Computed values

## Sr₃InO in Pm3̄m, no. 221
PBEsol results
mean atomic volume: 27.2 Å^3/atom

## PbSn₂ZnSe₃S in Cm, no. 8
PBEsol results
remark: doubtful
static dielectric constant ε_0: 31.8